formula	case	functional	remark	result
H$_3$PO$_4$-facilitated splitting of the Si–N linkage of Si(NHSiH$_3$)F$_2$-NHSiH$_3$ (a molecular model of silicon nitride) by water in aqueous media	3 additional explicit H₂O, etchant at 1 mol L⁻¹, associative reaction path	ωB97M-V/C-PCM//B3LYP-D4	this method missed its lab check	Gibbs energy of the seventh transition state relative to the separated reactants (H transfer, 25 °C) 31.5 kJ/mol; Gibbs free energy of intermediate 7 (adduct) relative to the separated reactants at 25 °C 7.0 kJ mol⁻¹; Gibbs energy of the eighth transition state relative to the separated reactants (Si-N breaks, 25 °C) 33.4 kJ/mol; G$_{rel}$ of the product complex (25 °C, reference: infinitely separated reactants) -31.4 kJ mol⁻¹
acid hydrolysis of the Si–N bond in the silicon nitride cluster model Si(NH$_2$)$_3$-NHSiH$_3$ by H$_3$O⁺ in aqueous solution	3 additional explicit H₂O, etchant at 1 mol L⁻¹, associative reaction path	ωB97M-V/C-PCM//B3LYP-D4	this method missed its lab check	Gibbs energy of the seventh transition state relative to the separated reactants (Si-N breaks, 25 °C) -51.9 kJ/mol; G$_{rel}$ of the product complex (25 °C, reference: infinitely separated reactants) -115.4 kJ mol⁻¹
aqueous-phase F⁻ attack that cleaves the Si–N bond of the SiN_x model cluster Si(NH$_2$)F$_2$-NH$_2$	3 additional explicit H₂O, etchant at 1 mol L⁻¹, associative reaction path	LC-ωPBE-D3(BJ)/SMD//B3LYP-D4	this method missed its lab check	Gibbs energy of the seventh transition state relative to the separated reactants (Si-N breaks, 25 °C) 10.8 kJ/mol; G$_{rel}$ of the product complex (25 °C, reference: infinitely separated reactants) -56.9 kJ mol⁻¹
the aqueous cleavage of the Si-N bond of Si(NH2)3-N(CH3)SiH3 (a cluster model of SiCN) by acid hydrolysis with H3O⁺	3 further explicit waters, etchant at 1 mol/L, associative path	r2SCAN-D4/SMD//B3LYP-D4	this method missed its lab check	Gibbs energy of the seventh transition state relative to the separated reactants (Si-N breaks, 25 °C) -61.4 kJ/mol; G$_{rel}$ of the product complex (25 °C, reference: infinitely separated reactants) -148.2 kJ mol⁻¹